K2LiCoH6 [P-3m1]
functional: HSE06 hybrid DFT
calculated Eg (direct): 4.58 eV